Crystal	Symmetry	Case	Theory	Remark	Result
MgCdS2	R3m	at 300 K	DFT (r2SCAN)	-	median phonon mean free path for heat conduction 63 nm; median velocity of the phonons responsible for heat conduction 2.4 km s⁻¹; median lifetime of heat-carrying phonons 29 ps
Rb2K2HgSb2	R-3m	-	r²SCAN+rVV10	-	per-axis rms displacement of Rb atoms from equilibrium at 298 K 0.205 Å; per-axis rms displacement of K atoms from equilibrium at 298 K 0.187 Å; per-axis rms displacement of Hg atoms from equilibrium at 298 K 0.165 Å; per-axis rms displacement of Sb atoms from equilibrium at 298 K 0.168 Å
monoclinic GeP	C2/m	-	r²SCAN+rVV10	-	per-axis rms displacement of Ge atoms from equilibrium at 298 K 0.101 Å; per-axis rms displacement of P atoms from equilibrium at 298 K 0.105 Å
33R-carborundum	-	absolute temperature 600 K	DFT (r2SCAN)	-	median phonon mean free path for heat conduction 100 nm; median velocity of the phonons responsible for heat conduction 6.9 km s⁻¹; median lifetime of heat-carrying phonons 15 ps
LaMnSbO6	P312	absolute temperature 300 K	r²SCAN+U	-	lattice thermal conductivity κL 8.6 W/m·K; isotopically pure lattice thermal conductivity 8.6 W/m·K; phonon thermal conductivity κph in grains of size 100 nm 5.9 W/m·K; phonon thermal diffusivity 3.7 mm²/s; heat capacity at constant volume (Cv) 2.33 MJ/(m³ K); heat-capacity-weighted anharmonic linewidth-to-frequency ratio in percent 0.97
Ba3YB9O18	P6_3/m	conduction-band electrons	HSE06 + SOC	-	Seebeck coefficient (1e+18 cm⁻³ doping, 900 K) -544 μV/K; Seebeck coefficient (1e+19 cm⁻³ doping, 900 K) -347 μV/K; Seebeck coefficient (1e+20 cm⁻³ doping, 900 K) -159 μV/K; Seebeck coefficient (1e+21 cm⁻³ doping, 900 K) -29 μV/K
CuZrNS	R-3m	-	DFT (r2SCAN)	-	static k value 21
YCo2Si2	I4/mmm	-	DFT (r2SCAN)	-	a-axis plasma energy 3.5 eV; Drude plasma energy ħω_p in the c direction 5.1 eV
marcasite iron ditelluride	Pnnm	positive charge carriers (holes)	r²SCAN + SOC	The undoped crystal's own electrons and holes change the coefficient by 10 μV/K or more up to 10¹⁹ per cm³ at 600 K and up to 10²⁰ at 900 K, and the second set's often at heavier doping and lower temperature too. Those values hang on the gap, and on giving electrons and holes the same relaxation time. r2SCAN usually makes a gap too narrow	Seebeck coefficient (1e+18 cm⁻³ doping, 900 K) 70 μV/K; Seebeck coefficient (1e+19 cm⁻³ doping, 900 K) 132 μV/K; Seebeck coefficient (1e+20 cm⁻³ doping, 900 K) 217 μV/K; Seebeck coefficient (1e+21 cm⁻³ doping, 900 K) 104 μV/K
CaPdF4	I4/mcm	electrons	r²SCAN + SOC	The undoped crystal's own electrons and holes change the coefficient by 10 μV/K or more up to 10¹⁸ per cm³ at 900 K, and the second set's often at heavier doping and lower temperature too. Those values hang on the gap, and on giving electrons and holes the same relaxation time. r2SCAN usually makes a gap too narrow. HSE06 gives these bands a gap of 3.42 eV	Seebeck coefficient (1e+18 cm⁻³ doping, 600 K) -762 μV/K; Seebeck coefficient (1e+19 cm⁻³ doping, 600 K) -563 μV/K; Seebeck coefficient (1e+20 cm⁻³ doping, 600 K) -366 μV/K; Seebeck coefficient (1e+21 cm⁻³ doping, 600 K) -179 μV/K
BiGeF5	P1	conduction-band electrons	HSE06 + SOC	-	highest power factor normalised by the relaxation time at 300 K 7.8 ×10¹⁰ W/(m K² s); highest power factor normalised by the relaxation time at 600 K 12 ×10¹⁰ W/(m K² s); highest power factor normalised by the relaxation time at 900 K 13 ×10¹⁰ W/(m K² s)
Ca2MgBi2	Cmc2_1	-	r²SCAN + SOC	The undoped crystal's own electrons and holes change the coefficient by 10 μV/K or more up to 10¹⁸ per cm³ at 300 K, up to 10¹⁹ at 600 K and up to 10¹⁹ at 900 K, and the second set's often at heavier doping and lower temperature too. Those values, of which some even have their sign reversed, hang on the gap, and on giving electrons and holes the same relaxation time. r2SCAN usually makes a gap too narrow. HSE06 gives these bands a gap of 0.20 eV	undoped electrical conductivity over relaxation time along the a axis at 300 K 0.063 ×10¹⁸ per Ω m s; undoped electrical conductivity over relaxation time along the a axis at 600 K 0.76 ×10¹⁸ per Ω m s; undoped electrical conductivity over relaxation time along the a axis at 900 K 2.3 ×10¹⁸ per Ω m s; undoped electrical conductivity over relaxation time along the b axis at 300 K 0.037 ×10¹⁸ per Ω m s; undoped electrical conductivity over relaxation time along the b axis at 600 K 0.37 ×10¹⁸ per Ω m s; undoped electrical conductivity over relaxation time along the b axis at 900 K 1.0 ×10¹⁸ per Ω m s
LaMgSn2	I-42m	-	r²SCAN + SOC	The undoped crystal's own electrons and holes change the coefficient by 10 μV/K or more up to 10²¹ per cm³ at 300 K, up to 10²¹ at 600 K and up to 10²¹ at 900 K, and the second set's often at heavier doping and lower temperature too. Those values hang on the overlap, and on giving electrons and holes the same relaxation time. r2SCAN can close a real gap. HSE06 gives these bands no gap	undoped electrical conductivity over relaxation time along the a axis at 300 K 64 ×10¹⁸ per Ω m s; undoped electrical conductivity over relaxation time along the a axis at 600 K 67 ×10¹⁸ per Ω m s; undoped electrical conductivity over relaxation time along the a axis at 900 K 70 ×10¹⁸ per Ω m s; c-axis electrical conductivity per relaxation time σ/τ of the undoped material at 300 K 40 ×10¹⁸ per Ω m s; c-axis electrical conductivity per relaxation time σ/τ of the undoped material at 600 K 41 ×10¹⁸ per Ω m s; c-axis electrical conductivity per relaxation time σ/τ of the undoped material at 900 K 42 ×10¹⁸ per Ω m s
K2NaAlP2	Ibam	conduction-band electrons	HSE06 + SOC	-	Seebeck coefficient (1e+18 cm⁻³ doping, 600 K) -529 μV/K; Seebeck coefficient (1e+19 cm⁻³ doping, 600 K) -339 μV/K; Seebeck coefficient (1e+20 cm⁻³ doping, 600 K) -179 μV/K; Seebeck coefficient (1e+21 cm⁻³ doping, 600 K) -65 μV/K
Cu2SiS3	Imm2	-	DFT (r2SCAN)	-	electronic dielectric constant 8.37; lattice contribution to the static dielectric constant 2.25; optical index n 2.89; double refraction 0.032; R (below Eg) 0.236; electronic polarizability 17.8 Å³ per formula unit
dibarium titanate	I4/mmm	positive charge carriers (holes)	r²SCAN + SOC	-	Seebeck coefficient (1e+18 cm⁻³ doping, 300 K) 660 μV/K; Seebeck coefficient (1e+19 cm⁻³ doping, 300 K) 462 μV/K; Seebeck coefficient (1e+20 cm⁻³ doping, 300 K) 268 μV/K; Seebeck coefficient (1e+21 cm⁻³ doping, 300 K) 106 μV/K
Bi6MoO12	R-3	-	DFT (r2SCAN)	-	frequency of the highest polar LO mode 682 cm⁻¹
TiGeSi	Cmcm	-	DFT (r2SCAN)	-	SC transition temperature (mu star = 0.10) 0.00 K; SC transition temperature (mu star = 0.16) 0.00 K
Cu2Ga2SeS3	C2	positive charge carriers (holes)	HSE06 + SOC	-	Seebeck coefficient (1e+18 cm⁻³ doping, 900 K) 725 μV/K; Seebeck coefficient (1e+19 cm⁻³ doping, 900 K) 527 μV/K; Seebeck coefficient (1e+20 cm⁻³ doping, 900 K) 334 μV/K; Seebeck coefficient (1e+21 cm⁻³ doping, 900 K) 164 μV/K
WMoSeS3	P3m1	-	r²SCAN+rVV10 and r²SCAN	signs depend on the cell's orientation	piezoelectric modulus d15 -0.1 pC/N; piezoelectric modulus d22 0.0 pC/N; piezoelectric modulus d31 0.0 pC/N; piezoelectric modulus d33 -0.1 pC/N
In5GaF8	I-4	electrons	HSE06 + SOC	-	Seebeck coefficient (1e+18 cm⁻³ doping, 600 K) -632 μV/K; Seebeck coefficient (1e+19 cm⁻³ doping, 600 K) -434 μV/K; Seebeck coefficient (1e+20 cm⁻³ doping, 600 K) -241 μV/K; Seebeck coefficient (1e+21 cm⁻³ doping, 600 K) -78 μV/K
M-antimony(III) oxide fluoride	-	-	r²SCAN and r²SCAN+rVV10	-	static k value 14
YMgO(BO3)	Pnma	-	DFT (r2SCAN)	-	specific heat at constant volume at 298 K 0.631 kJ/(kg K)
Cu2In2Te3S	C2	-	HSE06 + SOC	-	σ/τ (undoped, 600 K) 0.00069 ×10¹⁸ per Ω m s; σ/τ (undoped, 900 K) 0.021 ×10¹⁸ per Ω m s